Q: What does DFT-HSE06 give for LaMoN3 (P21/m) (+2% biaxial strain in the (001) plane, other dimensions held)?
A: The calculated lowest direct band-gap energy E_dir is 2.327 eV.

Q: What does DD-RSH-CAM give for Ag3TaSSe3 (R3m)?
A: The calculated lowest direct band-gap energy E_dir is 3.716 eV.

Task: estimate the DFT-PBEsol result for Mg2AlSbN4 (Pmn21).
Answer: calculated lowest direct band-gap energy E_dir 1.652 eV

Task: estimate the HSEsol result for AuTlI4 (C2/m).
Answer: calculated lowest direct band-gap energy E_dir 1.185 eV and median optical transition energy 4.150 eV

Task: estimate the DFT-r2SCAN result for Ruddlesden–Popper Sr3Ti2O7 (I4/mmm) ((110)-plane biaxial strain: -4.5%, cell clamped out of plane).
Answer: calculated lowest direct band-gap energy E_dir 2.639 eV

Q: What does DFT-HSE06 give for CrF6 (R-3) (at 4 GPa)?
A: The calculated lowest direct band-gap energy E_dir is 3.082 eV.

Task: estimate the GW (G₀W₀@r2SCAN) result for Ag3TeO3F3 (R3).
Answer: calculated lowest direct band-gap energy E_dir 1.786 eV

Q: What does N12-SX give for Sr2SiPtO6 (I4/m)?
A: The calculated lowest direct band-gap energy E_dir is 2.238 eV.

Q: What does TM give for BeZnHgSe3 (Cm)?
A: The calculated lowest direct band-gap energy E_dir is 1.062 eV.

Q: What does TASK give for RbMg2Zn2Bi3 (R-3m)?
A: The calculated lowest direct band-gap energy E_dir is 0.407 eV.

Q: What does WC give for Cd5ZnSSe5 (P3m1) ((0001) biaxial strain, ε = -2%)?
A: The calculated lowest direct band-gap energy E_dir is 0.536 eV.

Task: estimate the DFT-HSE06 result for ZrPd2O6 (P-31m).
Answer: calculated lowest direct band-gap energy E_dir 2.899 eV, shear modulus (VRH average) 101.1 GPa, Hill Young's modulus EH 264.2 GPa, elastic stiffness constant C11 377.8 GPa, elastic stiffness constant C12 177.1 GPa and elastic stiffness constant C13 180.2 GPa

Q: What does MVS give for Sc2Ga4AlInO12 (C2) (+2% [100] uniaxial strain)?
A: The calculated lowest direct band-gap energy E_dir is 3.860 eV.

Task: estimate the DD-r2SCANH result for wurtzite-derived Mg2PN3.
Answer: calculated lowest direct band-gap energy E_dir 6.855 eV

Task: estimate the PBE0 result for zinc-blende silicon carbide ((111)-plane biaxial strain: +2%, cell clamped out of plane).
Answer: calculated lowest direct band-gap energy E_dir 6.367 eV
Experiment gives unstrained SiC (3C, F-43m) a smallest direct gap of 6.0 eV (298 K).

Task: estimate the DFT-HSE06 result for Yb6O6SeS2 (P-31m) (remark: 4f levels left out).
Answer: calculated lowest direct band-gap energy E_dir 3.795 eV